Formula & Symmetry & System & Theory & Nearest-neighbor distance averaged over all atoms [Å] & Shortest Ti–neighbor distance in the first coordination shell [Å] & Longest Ti–neighbour distance in the first coordination sphere [Å] \\
\hline
ZrTi$_4$V$_2$N$_7$ & R3m & ε$_{biax}$ = +2% in the (0001) plane, all other strains zero & PBE & 2.144 & 2.136 & 2.170 \\